Simulation summary

Within HISS, the N_O defect in amorphous InGaZnO$_4$ (at an O site originally bonded to Zn at 1.97 Å, Ga at 2.01 Å, In at 2.11 Å, In at 2.54 Å) (remark: a learned potential made the glass; not checked against measurements, and a related check on crystals missed; one site in one model) is found to have a (+/-) defect level below the bottom of the conduction band of 1.20 eV and a (+/-) defect level above the top of the valence band of 2.19 eV.